Calculated properties

crystal & symmetry & functional & mean atomic volume [Å3/atom] \\
\hline
Ba$_{2}$TiNbO$_{6}$ & Fm$\bar{3}$m & MACE-MPA-0 (machine-learned potential) & 13.8 \\